First-principles data

We ran r2SCAN+rVV10 on the Fd-3m Ge(100)/R-3m Sr3V2O8(0001) interface and found that its work of separation is 0.61 J/m², its shortest distance across is 1.94 Å and its interface dipole is 3.06 eV. We ran r2SCAN+rVV10 on the Fm-3m PbSe(100)/F-43m CdTe(100) interface and found that its work of separation is 0.45 J/m², its shortest distance across is 2.77 Å and its interface dipole is -0.70 eV. We ran r2SCAN+rVV10 on the P-3m1 TiTe2(0001)/R-3m KLaS2(0001) interface (remark: this method failed a lab check: work of separation) and found that its work of separation is 0.24 J/m². When P-3m1 PtS2(0001) with a Fm-3m PbSe(100) overlayer is calculated with r2SCAN+rVV10 with HSE06 band edges, the valence offset (film less substrate) is 0.87 eV. We ran r2SCAN+rVV10 on the Fm-3m ZrO2(111)/Fm-3m CoSi2(111) interface (remark: it rests on a soft mode; an idealized interface; this method failed its lab check) and found that its inverse interface capacitance with relaxed ions is -0.5 m²/F and its added equivalent oxide thickness with relaxed ions is -0.2 Å. We ran r2SCAN on a TiSi/AlGaN2(0001) Schottky contact and found that its interface energy is 1.51 J/m². When the Im-3m Fe(110)/Pnma LaLuO3(100) interface is calculated with r2SCAN+rVV10 (remark: this method failed a lab check: work of separation), the work of separation is 1.79 J/m². When the P42/mnm MnF2(100)/P63/mmc BN(0001) interface is calculated with r2SCAN+rVV10, the work of separation is 0.24 J/m², the shortest distance across is 2.77 Å and the interface dipole is 0.18 eV.